Computed values

When Heusler VNi2Ga is calculated with PBEsol, the density of states within about 0.2 eV of the Fermi energy is 0.908 states/eV per atom and the mean magnitude of the group velocity on the Fermi surface is 2.276 10⁵ m/s.